First-principles data

Bis(cyclopentadienyl)dihydridomolybdenum adsorbed on a full inhibitor layer of aniline (bound by aniline → C6H6N* + ½ H2; 2.7 per nm²) on bare W(110) (1.48 nm² cell, gas at 10 Pa) was studied in transition-state theory on optB88-vdW//r2SCAN+rVV10 (remark: not checked against measurements; with estimated vibrations), where its log₁₀ of the equilibrium fractional surface coverage of the undissociated molecule at 250 °C, reactions excluded equals -4.3. Within transition-state theory on HSE06-D3(BJ)//r2SCAN+rVV10, H2 adsorbed on amorphous WO3 with 4.1 OH per nm² (a model of tungsten's native oxide), carrying the product of O-H* + Mo(cht)(CO)3 → O-Mo(CO)3(cht·H)* (1.46 nm² cell, gas at 10 Pa) (remark: not checked against measurements; one patch of a glass that a learned potential made; the precursor's own reaction is doubtful) is found to have a log₁₀ of the equilibrium fractional surface coverage of the undissociated molecule at 250 °C, reactions excluded of -6.9. Within transition-state theory on HSE06-D3(BJ)//r2SCAN+rVV10, bis(cyclopentadienyl)ruthenium adsorbed on Cl-passivated Si(100)-2×1 with each dimer atom bonded to one Cl (1.18 nm² cell, gas at 10 Pa) (remark: not checked against measurements) is found to have a log₁₀ of the equilibrium fractional surface coverage of the undissociated molecule at 250 °C, reactions excluded of -7.9. Mo(CO)6 adsorbed on a full inhibitor layer of pyrrole (bound by pyrrole → C4H4N* + ½ H2; 3.9 per nm²) on TiN(100) (clean surface) (1.78 nm² cell, gas at 10 Pa) was studied in transition-state theory on rev-vdW-DF2//r2SCAN+rVV10 (remark: not checked against measurements; the inhibitors move aside, over an unknown barrier; with estimated vibrations), where its log₁₀ of the equilibrium fractional surface coverage of the undissociated molecule at 250 °C, reactions excluded equals -11.5. Within transition-state theory on rev-vdW-DF2//r2SCAN+rVV10, tris(acetylacetonato)ruthenium adsorbed on Co(0001) (clean surface) (1.47 nm² cell, gas at 10 Pa) (remark: this method missed its lab check on desorption; crowded by its periodic images; the adsorbed molecule has a nearly broken bond) is found to have a log₁₀ of the equilibrium fractional surface coverage of the undissociated molecule at 250 °C, reactions excluded of 0.0. Dimethylamine adsorbed on a full inhibitor layer of (dimethylamino)trimethylsilane (bound by SiMe3(NMe2) + H* → SiC3H9* + C2H7N; 0.7 per nm²) on methyl-terminated amorphous SiO₂ with residual OH (2.8 Si-CH₃ and 1.4 OH per nm²), a model of SiOCH (1.45 nm² cell, gas at 10 Pa) was studied in transition-state theory on optB88-vdW//r2SCAN+rVV10 (remark: r2SCAN+rVV10 missed its lab check on layers' densities and losses; one patch of a glass that a learned potential made; the slab may have a lower form), where its log₁₀ of the equilibrium fractional surface coverage of the undissociated molecule at 250 °C, reactions excluded equals -7.5. Within transition-state theory on optB88-vdW//r2SCAN+rVV10, bis(ethylbenzene)molybdenum adsorbed on amorphous InGaZnO₄ with 6.9×10¹⁴ OH/cm² (1.16 nm² cell, gas at 10 Pa) (remark: not checked against measurements; an electron probably moves on adsorption; one patch of a glass that a learned potential made; the slab has a lower form) is found to have a log₁₀ of the equilibrium fractional surface coverage of the undissociated molecule at 250 °C, reactions excluded of -0.2. H2O adsorbed on a full inhibitor layer of butylphosphonic acid (bound by BuPO3H2 → PC4H10O3* + H*; 3.8 per nm²) on bare C54-TiSi₂(001) slab (1.57 nm² cell, gas at 10 Pa) was studied in transition-state theory on optB88-vdW//r2SCAN+rVV10 (remark: r2SCAN+rVV10 missed its lab check on layers' densities and losses; includes a rearrangement of the surface; the slab has a lower form), where its log₁₀ of the equilibrium fractional surface coverage of the undissociated molecule at 250 °C, reactions excluded equals -5.7. Within transition-state theory on optB88-vdW//r2SCAN+rVV10, bis(ethylcyclopentadienyl)ruthenium adsorbed on a full inhibitor layer of (dimethylamino)trimethylsilane (bound by SiMe3(NMe2) → SiC3H9* + C2H6N*; 1.1 per nm²), less one molecule per cell, on Ru(0001), with a quarter layer of O in hcp hollows (2×2) (1.76 nm² cell, gas at 10 Pa) (remark: not checked against measurements; with estimated vibrations) is found to have a log₁₀ of the equilibrium fractional surface coverage of the undissociated molecule at 250 °C, reactions excluded of 0.0. MoO2Cl2 adsorbed on a full inhibitor layer of butanethiol (bound by BuSH → C4H9S* + ½ H2; 5.0 per nm²), less one molecule per cell, on Mo(110)-(2×1)-O (0.5 ML, threefold hollow sites) (1.82 nm² cell, gas at 10 Pa) was studied in transition-state theory on optB88-vdW//r2SCAN+rVV10 (remark: not checked against measurements; the reference layer relaxed to a lower form; with estimated vibrations), where its log₁₀ of the equilibrium fractional surface coverage of the undissociated molecule at 400 °C, reactions excluded equals -7.8. Within transition-state theory on ωB97M-V//r2SCAN+rVV10, H2 adsorbed on amorphous Al₂O₃ with 7.2 OH/nm², functionalized by O-H* + MoOF₄ → O-MoOF₃* + HF (1.11 nm² cell, gas at 10 Pa) (remark: not checked against measurements; one patch of a glass that a learned potential made; the slab has a lower form) is found to have a log₁₀ of the equilibrium fractional surface coverage of the undissociated molecule at 250 °C, reactions excluded of -7.8. Within transition-state theory on optB88-vdW//r2SCAN+rVV10, MoO2Cl2 adsorbed on a full inhibitor layer of butanethiol (bound by BuSH + OH* → C4H9S* + H2O; 5.7 per nm²), less one molecule per cell, on (0001) surface of wurtzite CoO bearing 5.7 bridging OH groups per square nanometre, representing cobalt native oxide (1.40 nm² cell, gas at 10 Pa) (remark: not checked against measurements; it binds more strongly between the inhibitors; rates may be too high at low temperature; this method nearly closes the oxide's gap; with estimated vibrations) is found to have a log₁₀ of the equilibrium fractional surface coverage of the undissociated molecule at 400 °C, reactions excluded of -8.3. HfCl4 adsorbed on a full inhibitor layer of (3-aminopropyl)triethoxysilane (bound by APTES → SiC9H22NO3* + H*; 1.7 per nm²), less one molecule per cell, on a-Si₃N₄ with an areal density of 4.3 per nm² for NH₂ and 4.3 per nm² for NH (1.16 nm² cell, gas at 10 Pa) was studied in transition-state theory on optB88-vdW//r2SCAN+rVV10 (remark: not checked against measurements; one patch of a glass that a learned potential made; the slab has a lower form; with estimated vibrations), where its log₁₀ of the equilibrium fractional surface coverage of the undissociated molecule at 250 °C, reactions excluded equals 0.0. GeCl4 adsorbed on amorphous HfO₂ with 6.7×10¹⁴ OH/cm² (1.19 nm² cell, gas at 10 Pa) was studied in transition-state theory on HSE06-D3(BJ)//r2SCAN+rVV10 (remark: not checked against measurements; one patch of a glass that a learned potential made), where its log₁₀ of the equilibrium fractional surface coverage of the undissociated molecule at 250 °C, reactions excluded equals -1.0. Within transition-state theory on optB88-vdW//r2SCAN+rVV10, (cyclopentadienyl)tris(dimethylamido)hafnium adsorbed on a full inhibitor layer of butyltrihydroxysilane (bound by Si(nBu)(OH)3 → SiC4H11O3* + ½ H2; 5.4 per nm²) on Cu(111) (clean surface) (1.48 nm² cell, gas at 10 Pa) (remark: not checked against measurements; the reference layer relaxed to a lower form; with estimated vibrations) is found to have a log₁₀ of the equilibrium fractional surface coverage of the undissociated molecule at 250 °C, reactions excluded of -8.9. Bis(ethylcyclopentadienyl)ruthenium adsorbed on a full inhibitor layer of aniline (bound by aniline + OH* → C6H6N* + H2O; 3.3 per nm²) on hydroxylated hexagonal La2O3(0001), with 10.0 OH per nm² (1.20 nm² cell, gas at 10 Pa) was studied in transition-state theory on optB88-vdW//r2SCAN+rVV10 (remark: not checked against measurements; the slab has a lower form; the surface has many forms, and lower ones may exist; with estimated vibrations), where its log₁₀ of the equilibrium fractional surface coverage of the undissociated molecule at 250 °C, reactions excluded equals -5.6.